Simulation summary

Formula & Space group & Case & Theory & Electron effective mass m* [mₑ] \\
\hline
AgNaCl2 & P4/mmm, tetragonal & 1 + 1 superlattice & r2SCAN meta-GGA & 0.32 \\